compound, symmetry, system, functional, remark, result
bare (110) face of GaAs, -, "surface As atom (bonded to 3 Ga, and to Ti of the adsorbate; 0.3 Å below the adsorbate-free surface's top heavy atom) beside the adsorbed product of the step TiCl4 → TiCl3* + Cl*, coverage 0.74 per nm²", HSE06 ΔSCF on r2SCAN+rVV10 geometries, "its lab check passed, but had no case like this; its calibration, in a metal, may not carry over; the product may have lower forms", "core-level As 3d5/2 binding energy (from the vacuum level of the adsorbate-free surface, calibrated to one measured line) 46.06 eV"
the reaction MoBr4* + Si* → MoBr3* + SiBr* on Si-terminated Mo3Si(110) precovered with 17.7 Si per nm², -, 1.35 nm² cell, optB88-vdW//rev-vdW-DF2, "the same calculation in rev-vdW-DF2 missed its lab check on clean surfaces' barriers; the surface itself rearranges; an adsorbed state may be short-lived; the barrier may be too high, as the path starts above the reactants' lowest state; the search may have missed a lower arrangement of the layer; a lower path, on which other bonds change too, may exist; the barrier may be too low, as DFT didn't follow the whole path; DFT didn't follow the whole path", reverse activation barrier from the separately adsorbed products 2.30 eV
gaseous Ru(CO)(PMe3), -, name: carbonyl(trimethylphosphine)ruthenium, binary-encounter-Bethe (BEB) theory on G0W0 levels//ωB97X-D3(BJ), not checked against measurements; a ground state's spin is unsure, total electron-impact ionization cross section at 50 eV 25.6 Å²; total electron-impact ionization cross section at 70 eV 26.5 Å²; total electron-impact ionization cross section at 100 eV 25.4 Å²; total electron-impact ionization cross section at 200 eV 20.0 Å²; total electron-impact ionization cross section at 500 eV 11.6 Å²; total electron-impact ionization cross section at 1000 eV 7.04 Å²
Y atom inserted into amorphous Ru37Ta37N26, -, "relaxed from the largest voids, mean over sites", r2SCAN, not checked against measurements; a learned potential made the glass, solution energy (against bulk Y) -0.66 eV
V_O near the interfaces of a HfO2/SiO2 bilayer on Si(110), -, "0.1 Å into the amorphous HfO2 from interface 2, the first interface of SiO2 with HfO2, at a site bonded to 2 Hf + 1 Si, Fermi level at the VBM of Si, against O2 molecules", HISS, one site in one model; not checked against measurements, formation energy (charge +1) 5.60 eV; formation energy (charge 0) 6.69 eV
step (CH3)3CNH2* → CH3C(CH2)(CH3)NH2* + H* on DMBD-precovered Ru(0001) (1.3 DMBD/nm²), -, "1.59 nm² cell, dmbd: 2,3-dimethylbutadiene", r2SCAN+rVV10//rev-vdW-DF2, the same calculation in rev-vdW-DF2 missed its lab check on clean surfaces' barriers; the clean surface's cell may differ in width, "energy of the transition state less that on the clean surface, both relative to the gas 0.30 eV"
scandium trialuminide (Al3Sc), No. 221, "Br_i, most stable site, Br takes a site of Al and pushes that atom out, Br next to 9 Al and 4 Sc, host Al displaced off the lattice sites, Br taken from HBr with release of H2", r2SCAN, not checked against measurements, solution energy (without zero-point energy) 4.77 eV; solution energy (with zero-point energy) 4.76 eV
Zr on Ti's site in amorphous Ti35Al15N50, -, mean over sites, r2SCAN, a learned potential made the glass, Bader charge of Zr 2.00 e; Bader volume of Zr 12.8 Å³; magnetic moment of Zr 0 μB; distance from Zr to its nearest atom 2.10 Å
"GaAs (001) (clean, c(4x4) beta reconstruction)", -, "neutral O atom on As's site, 1.28 nm² cell", r2SCAN+rVV10, includes a rearrangement of the surface; the dopant has lost some of that site's bonds, mean length of the O atom's bonds to the host (in the top atomic layer) 1.85 Å; mean length of the O atom's bonds to the host (in the second atomic layer (a fourfold site next to two anions)) 1.98 Å; mean length of the O atom's bonds to the host (in the second atomic layer (a threefold site next to one anion)) 1.82 Å; mean length of the O atom's bonds to the host (in the sixth atomic layer) 1.99 Å
theta-aluminum(III) oxide, No. 12, "nearest-neighbor Mg_Al–F_O pair, charge -1, spin 1/2, on the O site with 3 Al at a mean 1.83 Å and the Al site with 6 O at a mean 1.93 Å, about C1 symmetry, nucleus: Mg with 5 O at 1.97 to 2.16 Å and 1 F at 2.14 Å, part of the defect, 3.23 Å from the atom with the most spin", DD-PBE0 on HSE06 geometries, this charge is never the stable one, quadrupole coupling eQVzz/h of ²⁵Mg 11.1 MHz; net spin on the atom (in its Voronoi cell) 0.024 electrons
vitreous As2Se3, -, "reaction As-As + HCl → As-Cl + H-As of one molecule with one As-As bond, at one 2.53 Å bond picked for a low product, with the attacked As bonded to 2 Se and 1 As, and the leaving As to 1 Se and 2 As at angles of 85° and 95° to the bond", r2SCAN+rVV10, a learned potential made the glass, zero-point correction to the energy of the molecule beside the bond before it reacts (relative to the free gas and the empty glass) 0.03 eV; zero-point correction to the transition-state energy (relative to the free gas and the empty glass) -0.07 eV; zero-point correction to the reaction energy (from the free gas and the empty glass) 0.05 eV
"XeF2 adsorbed on Ge(100)-(2×1), with one OH and one H on each dimer, and every OH on the same side of the row", -, "coverage 0.78 per nm², intact", r2SCAN+rVV10, "at best metastable, as a reacted form is lower in r2SCAN+rVV10", deformation energy of the surface 0.08 eV; deformation energy of the adsorbate 0.02 eV; interaction energy of the deformed adsorbate and surface -0.57 eV; nonlocal dispersion term of the adsorption energy -0.19 eV; zero-point energy change on adsorption 0.01 eV; highest harmonic wavenumber of the adsorbate 541 cm-1